a collision-limit estimate on r²SCAN-D4//PBE0-D3(BJ) predicts that the gas-phase reaction SiH3(NHEt) → SiH3 + NHEt (remark: not checked against measurements) has a common logarithm of an upper bound on the high-pressure-limit rate constant in s⁻¹ at 200 °C of -22.0, a common logarithm of an upper bound on the high-pressure-limit rate constant in s⁻¹ at 300 °C of -15.0 and a common logarithm of an upper bound on the high-pressure-limit rate constant in s⁻¹ at 400 °C of -10.0.
a collision-limit estimate on ωB97M-V//PBE0-D3(BJ) predicts that the gas-phase reaction Cr(thd)3 → Cr(thd)2 + thd (thd: 2,2,6,6-tetramethyl-3,5-heptanedionato) (remark: not checked against measurements) has a common logarithm of an upper bound on the high-pressure-limit rate constant in s⁻¹ at 200 °C of -16.2, a common logarithm of an upper bound on the high-pressure-limit rate constant in s⁻¹ at 300 °C of -9.4 and a common logarithm of an upper bound on the high-pressure-limit rate constant in s⁻¹ at 400 °C of -4.7.
a collision-limit estimate on ωB97M(2)//PBE0-D3(BJ) gives the gas-phase reaction [ZnMe(NMe2)]2 → 2 ZnMe(NMe2) (remark: not checked against measurements) a common logarithm of an upper bound on the high-pressure-limit rate constant in s⁻¹ at 200 °C of 4.3, a common logarithm of an upper bound on the high-pressure-limit rate constant in s⁻¹ at 300 °C of 6.8 and a common logarithm of an upper bound on the high-pressure-limit rate constant in s⁻¹ at 400 °C of 8.5.
a collision-limit estimate on ωB97M-V//PBE0-D3(BJ) predicts that the gas-phase reaction Te(SiH3)2 → Te(SiH3) + SiH3 (remark: not checked against measurements; spin-orbit coupling is treated only roughly) has a common logarithm of an upper bound on the high-pressure-limit rate constant in s⁻¹ at 200 °C of -11.1, a common logarithm of an upper bound on the high-pressure-limit rate constant in s⁻¹ at 300 °C of -6.0 and a common logarithm of an upper bound on the high-pressure-limit rate constant in s⁻¹ at 400 °C of -2.4.
a collision-limit estimate on ωB97M(2)//PBE0-D3(BJ) predicts that the gas-phase reaction SeCl(OiPr) → SeCl + OiPr (remark: not checked against measurements) has a common logarithm of an upper bound on the high-pressure-limit rate constant in s⁻¹ at 200 °C of -8.8, a common logarithm of an upper bound on the high-pressure-limit rate constant in s⁻¹ at 300 °C of -4.0 and a common logarithm of an upper bound on the high-pressure-limit rate constant in s⁻¹ at 400 °C of -0.7.
a collision-limit estimate on ωB97M-V//PBE0-D3(BJ) gives the gas-phase reaction TaEt4 → TaEt3 + Et (remark: not checked against measurements; a ground state's spin is unsure) a common logarithm of an upper bound on the high-pressure-limit rate constant in s⁻¹ at 200 °C of -11.9, a common logarithm of an upper bound on the high-pressure-limit rate constant in s⁻¹ at 300 °C of -6.4 and a common logarithm of an upper bound on the high-pressure-limit rate constant in s⁻¹ at 400 °C of -2.6.
a collision-limit estimate on r²SCAN-D4//PBE0-D3(BJ) gives the gas-phase reaction Ti(OH)3 → Ti(OH)2 + OH (remark: not checked against measurements) a common logarithm of an upper bound on the high-pressure-limit rate constant in s⁻¹ at 200 °C of -37.8, a common logarithm of an upper bound on the high-pressure-limit rate constant in s⁻¹ at 300 °C of -28.4 and a common logarithm of an upper bound on the high-pressure-limit rate constant in s⁻¹ at 400 °C of -21.7.
a collision-limit estimate on CCSD(T)//PBE0-D3(BJ) predicts that the gas-phase reaction PtCl2(PMe3)2 → PtCl2(PMe3) + PMe3 (remark: not checked against measurements) has a common logarithm of an upper bound on the high-pressure-limit rate constant in s⁻¹ at 200 °C of -3.3, a common logarithm of an upper bound on the high-pressure-limit rate constant in s⁻¹ at 300 °C of 0.6 and a common logarithm of an upper bound on the high-pressure-limit rate constant in s⁻¹ at 400 °C of 3.4.
a collision-limit estimate on PBE0-D3(BJ) predicts that the gas-phase reaction VOBr3 → VOBr2 + Br (remark: not checked against measurements) has a common logarithm of an upper bound on the high-pressure-limit rate constant in s⁻¹ at 200 °C of -10.2, a common logarithm of an upper bound on the high-pressure-limit rate constant in s⁻¹ at 300 °C of -5.4 and a common logarithm of an upper bound on the high-pressure-limit rate constant in s⁻¹ at 400 °C of -2.0.
a collision-limit estimate on ωB97M(2)//PBE0-D3(BJ) predicts that the gas-phase reaction CH3F → CH2F + H (remark: not checked against measurements) has a common logarithm of an upper bound on the high-pressure-limit rate constant in s⁻¹ at 200 °C of -29.6, a common logarithm of an upper bound on the high-pressure-limit rate constant in s⁻¹ at 300 °C of -21.4 and a common logarithm of an upper bound on the high-pressure-limit rate constant in s⁻¹ at 400 °C of -15.6.
a collision-limit estimate on ωB97M(2)//PBE0-D3(BJ) predicts that the gas-phase reaction CaCp2 → CaCp + Cp (remark: not checked against measurements) has a common logarithm of an upper bound on the high-pressure-limit rate constant in s⁻¹ at 200 °C of -23.3, a common logarithm of an upper bound on the high-pressure-limit rate constant in s⁻¹ at 300 °C of -15.8 and a common logarithm of an upper bound on the high-pressure-limit rate constant in s⁻¹ at 400 °C of -10.6.
a collision-limit estimate on PBE0-D3(BJ) predicts that the gas-phase reaction Zr(SiMe3)(NMe2)3 → Zr(NMe2)3 + SiMe3 (remark: not checked against measurements) has a common logarithm of an upper bound on the high-pressure-limit rate constant in s⁻¹ at 200 °C of -8.5, a common logarithm of an upper bound on the high-pressure-limit rate constant in s⁻¹ at 300 °C of -3.6 and a common logarithm of an upper bound on the high-pressure-limit rate constant in s⁻¹ at 400 °C of -0.1.
a collision-limit estimate on ωB97M(2)//PBE0-D3(BJ) predicts that the gas-phase reaction SnCl3(NHiPr) → SnCl3 + NHiPr (remark: not checked against measurements) has a common logarithm of an upper bound on the high-pressure-limit rate constant in s⁻¹ at 200 °C of -11.9, a common logarithm of an upper bound on the high-pressure-limit rate constant in s⁻¹ at 300 °C of -6.3 and a common logarithm of an upper bound on the high-pressure-limit rate constant in s⁻¹ at 400 °C of -2.4.
a collision-limit estimate on PBE0-D3(BJ) predicts that the gas-phase reaction InMe2Et → InMeEt + Me (remark: not checked against measurements) has a common logarithm of an upper bound on the high-pressure-limit rate constant in s⁻¹ at 200 °C of -10.4, a common logarithm of an upper bound on the high-pressure-limit rate constant in s⁻¹ at 300 °C of -5.4 and a common logarithm of an upper bound on the high-pressure-limit rate constant in s⁻¹ at 400 °C of -2.0.
a collision-limit estimate on CCSD(T)//PBE0-D3(BJ) gives the gas-phase reaction Zr(MeCp)F3 → Zr(MeCp)F2 + F (remark: not checked against measurements) a common logarithm of an upper bound on the high-pressure-limit rate constant in s⁻¹ at 200 °C of -51.4, a common logarithm of an upper bound on the high-pressure-limit rate constant in s⁻¹ at 300 °C of -39.5 and a common logarithm of an upper bound on the high-pressure-limit rate constant in s⁻¹ at 400 °C of -31.1.
a collision-limit estimate on CCSD(T)//PBE0-D3(BJ) predicts that the gas-phase reaction Zr(allyl)(NMe2)3 → Zr(NMe2)3 + allyl (remark: not checked against measurements; the program warned about an electronic state) has a common logarithm of an upper bound on the high-pressure-limit rate constant in s⁻¹ at 200 °C of -11.1, a common logarithm of an upper bound on the high-pressure-limit rate constant in s⁻¹ at 300 °C of -5.9 and a common logarithm of an upper bound on the high-pressure-limit rate constant in s⁻¹ at 400 °C of -2.2.
a collision-limit estimate on PBE0-D3(BJ) predicts that the gas-phase reaction SnCl3(OMe) → SnCl3 + OMe (remark: not checked against measurements) has a common logarithm of an upper bound on the high-pressure-limit rate constant in s⁻¹ at 200 °C of -11.9, a common logarithm of an upper bound on the high-pressure-limit rate constant in s⁻¹ at 300 °C of -6.5 and a common logarithm of an upper bound on the high-pressure-limit rate constant in s⁻¹ at 400 °C of -2.8.
a collision-limit estimate on CCSD(T)//PBE0-D3(BJ) predicts that the gas-phase reaction Pd(PMe3)3 → Pd(PMe3)2 + PMe3 (remark: not checked against measurements) has a common logarithm of an upper bound on the high-pressure-limit rate constant in s⁻¹ at 200 °C of 8.9, a common logarithm of an upper bound on the high-pressure-limit rate constant in s⁻¹ at 300 °C of 10.5 and a common logarithm of an upper bound on the high-pressure-limit rate constant in s⁻¹ at 400 °C of 11.6.
a collision-limit estimate on PBE0-D3(BJ) predicts that the gas-phase reaction InFCl2 → InFCl + Cl (remark: not checked against measurements) has a common logarithm of an upper bound on the high-pressure-limit rate constant in s⁻¹ at 200 °C of -21.5, a common logarithm of an upper bound on the high-pressure-limit rate constant in s⁻¹ at 300 °C of -14.8 and a common logarithm of an upper bound on the high-pressure-limit rate constant in s⁻¹ at 400 °C of -10.1.
a collision-limit estimate on ωB97M(2)//PBE0-D3(BJ) gives the gas-phase reaction Lu(OtBu)3 → Lu(OtBu)2 + OtBu (remark: not checked against measurements) a common logarithm of an upper bound on the high-pressure-limit rate constant in s⁻¹ at 200 °C of -30.5, a common logarithm of an upper bound on the high-pressure-limit rate constant in s⁻¹ at 300 °C of -21.9 and a common logarithm of an upper bound on the high-pressure-limit rate constant in s⁻¹ at 400 °C of -15.8.
a collision-limit estimate on r²SCAN-D4//PBE0-D3(BJ) predicts that the gas-phase reaction MnCp(CO)2(N2) → MnCp(CO)2 + N2 (remark: not checked against measurements; a ground state's spin is unsure) has a common logarithm of an upper bound on the high-pressure-limit rate constant in s⁻¹ at 200 °C of 4.8, a common logarithm of an upper bound on the high-pressure-limit rate constant in s⁻¹ at 300 °C of 7.2 and a common logarithm of an upper bound on the high-pressure-limit rate constant in s⁻¹ at 400 °C of 8.9.
a collision-limit estimate on r²SCAN-D4//PBE0-D3(BJ) predicts that the gas-phase reaction Si(OMe)3(acac) → Si(OMe)2(acac) + OMe (acac: acetylacetonato) (remark: not checked against measurements) has a common logarithm of an upper bound on the high-pressure-limit rate constant in s⁻¹ at 200 °C of -10.1, a common logarithm of an upper bound on the high-pressure-limit rate constant in s⁻¹ at 300 °C of -4.9 and a common logarithm of an upper bound on the high-pressure-limit rate constant in s⁻¹ at 400 °C of -1.3.
a collision-limit estimate on r²SCAN-D4//PBE0-D3(BJ) predicts that the gas-phase reaction TiF4(OH2) → TiF4 + H2O (remark: not checked against measurements) has a common logarithm of an upper bound on the high-pressure-limit rate constant in s⁻¹ at 200 °C of 10.7, a common logarithm of an upper bound on the high-pressure-limit rate constant in s⁻¹ at 300 °C of 11.6 and a common logarithm of an upper bound on the high-pressure-limit rate constant in s⁻¹ at 400 °C of 12.2.
a collision-limit estimate on PBE0-D3(BJ) gives the gas-phase reaction SnCl3(OiPr) → SnCl3 + OiPr (remark: not checked against measurements) a common logarithm of an upper bound on the high-pressure-limit rate constant in s⁻¹ at 200 °C of -12.5, a common logarithm of an upper bound on the high-pressure-limit rate constant in s⁻¹ at 300 °C of -6.9 and a common logarithm of an upper bound on the high-pressure-limit rate constant in s⁻¹ at 400 °C of -3.0.